Computed values

Formula	Space group	Theory	Electronic DOS in a window of about ±0.2 eV centered on the Fermi energy [states/eV per atom]
MoSi2C3	I-4m2	LDA	0.492